| crystal | space group | system | theory | result |
|---|---|---|---|---|
| BiSbNb2O8 | P-1 | - | DFT-r2SCAN | static dielectric constant ε_0 32.0 |
| CrB-type NiB | - | +6.75% shear strain between [100] and [010] | AM05 | DOS within ~0.2 eV of E_F 0.297 states/eV per atom; Fermi velocity averaged over the Fermi surface 4.469 10⁵ m/s |